Computed values

compound & symmetry & case & functional & remark & result \\
\hline
tetragonal Sc$_2$FeRh$_5$B$_2$ & P4/mbm & Co-on-Rh substitution (Co$_{\mathrm{Rh}}$) (14-fold site), site fraction 1/20 & PBEsol & - & a-axis length 9.155 Å; unit-cell parameter c 3.041 Å; mean distance between the dopant and its 2 nearest neighbours 2.104 Å; change in average atomic volume -0.681 % \\
CaY2Te3 & Immm & (010) surface, 9.2 Å film & r²SCAN & - & density of electronic states g(E) within roughly 0.2 eV on either side of the Fermi level 0.484 states/eV per atom \\
Ti4VC2N3 & R3m & Sn substituting for Ti (site 1 of 4), 1 in 16 & optB88-vdW & doubtful: it includes the strain energy of another functional's geometry & substitution energy E$_{sub}$ 7.44 eV \\
orthorhombic CuZn$_3$Ga & Cmcm & (010) surface plane, film thickness 17.2 Å & HSE06 & - & calculated energy gap 0.00 eV \\